Computed values

At the r2SCAN level, MoCuSi2 (Immm) shows a density of 6.86 g/cm³, an energy above competing phases of 329 meV/atom, a cohesive energy of 4.74 eV/atom and a states at Fermi level of 0.31 per eV per atom.

At the r2SCAN+U+rVV10 level, VSbO4Se (P21212) (remark: the magnetic order is undecided) shows a net moment of 0.29 μB/atom.

At the r2SCAN level, SrScO2 (C2/m) shows a volume of 18.5 Å³/atom.

At the DD-RSH-CAM level, AlPO4 (I41/amd) shows a theoretical band gap of 9.53 eV. When AlPO4 (phase not stated) is measured, the optical gap is 8.1 eV.